DFT results

1. ordered K0.75Na0.25F (space group Pm-3m): DFT (PBE) (remark: doubtful: the cell and its end members may not have kept one structure) ΔH_mix relative to NaF (Fm-3m) and KF (Fm-3m) 49.38 meV atom⁻¹
2. ordered K0.5Na0.5F (space group P4/mmm): PET-MAD-S 1.6 (machine-learned potential) (remark: doubtful: the cell and its end members may not have kept one structure) ΔH_mix relative to NaF (Fm-3m) and KF (Fm-3m) 94.42 meV atom⁻¹